{"compound": "Rh2TaZn (100) surface", "space_group": "I4/mmm", "system": "8.1 Å film", "method": "BLYP", "mean density of states in a window of roughly ±0.2 eV centred on E_F [states/eV per atom]": 0.794}
{"compound": "C2Nb2Zr", "system": "(100) thin film, about 10 Å thick (on the ordered crystal's own axes), with Ge for the outermost C", "method": "HSE06", "mean density of states in a window of roughly ±0.2 eV centred on E_F [states/eV per atom]": 0.339}
{"compound": "RuTiV2 (110) surface", "space_group": "F-43m", "system": "6.4 Å film", "method": "HSE06", "mean density of states in a window of roughly ±0.2 eV centred on E_F [states/eV per atom]": 0.972}
{"compound": "SrMg2PtIn", "space_group": "I4mm", "method": "SOGGA", "mean density of states in a window of roughly ±0.2 eV centred on E_F [states/eV per atom]": 0.535}
{"compound": "PoSc (11-20) surface", "space_group": "P6_3/mmc", "system": "4.0 Å film", "method": "r2SCAN", "mean density of states in a window of roughly ±0.2 eV centred on E_F [states/eV per atom]": 0.888}
{"compound": "B2CNi2Tb (100) surface", "space_group": "I4/mmm", "system": "5.2 Å film", "method": "HSE06", "mean density of states in a window of roughly ±0.2 eV centred on E_F [states/eV per atom]": 0.352, "spin polarisation near the Fermi level [%]": -0.51, "max. atomic spin moment m_s [μB]": 6.035}
{"compound": "AlNi4ZnZr2 (10-10) surface", "space_group": "P-3m1", "system": "10.5 Å film", "method": "r2SCAN", "mean density of states in a window of roughly ±0.2 eV centred on E_F [states/eV per atom]": 0.585}
{"compound": "MnAsS4", "space_group": "C2/m", "system": "sheet, 2 layers", "method": "LDA", "mean density of states in a window of roughly ±0.2 eV centred on E_F [states/eV per atom]": 0.185, "spin polarisation near the Fermi level [%]": -62.91, "max. atomic spin moment m_s [μB]": 2.224}